Computed values

ferroelectric orthorhombic hafnium(IV) oxide, Si incorporated on the Hf sublattice adjacent to the O vacancy, charge -1, spin 1/2, on the O site with 3 Hf at a mean 2.10 Å, about C1 symmetry, nucleus: Hf with 7 O at 2.07 to 2.26 Å, 3.15 Å from the atom with the most spin by hybrid DFT (HSE06) (remark: the electron may be partly the host's own; the isotropic part lacks core polarization) => isotropic ¹⁷⁷Hf hyperfine coupling a -2.93 MHz, axial ¹⁷⁷Hf hyperfine coupling b (A∥ = a + 2b) 2.10 MHz